Computed values

We ran r²SCAN on HSE06 geometries on substitutional silicon on the aluminum site complexed with substitutional zirconium on the aluminum site in sapphire (aluminum oxide) (charge +1, spin 1/2, about C1 symmetry, nucleus: Al with 6 O at 1.84 to 1.98 Å, 3.57 Å from the atom with the most spin) (remark: this charge is never the stable one; the sign means little, as η is near 1) and found that its quadrupole coupling eQVzz/h of ²⁷Al is -2.50 MHz.